An O atom (neighbours Zn at 1.84 Å (which has 4 O), In at 2.04 Å (5 O), In at 2.05 Å (5 O)) in amorphous InGaZnO4 of low density (4.75 g/cm³) (defect-free, quenched sample 1, 1 eV broadening, energy scale calibrated to ZnO's measured peak) was studied in r²SCAN with a full core hole (remark: not checked against measurements; a learned potential made the glass), where its peak cross-section of the O K-edge absorption (1st of 5 peaks) equals 0.85 Mb, its peak cross-section of the O K-edge absorption (2nd of 5 peaks) equals 0.73 Mb, its peak cross-section of the O K-edge absorption (3rd of 5 peaks) equals 0.61 Mb, its peak cross-section of the O K-edge absorption (4th of 5 peaks) equals 0.63 Mb and its peak cross-section of the O K-edge absorption (5th of 5 peaks) equals 0.47 Mb.